First-principles data

With r2SCAN meta-GGA, we obtain for SnZrPb2O7 (space group C2) an electron effective mass m* of 1.13 m_0.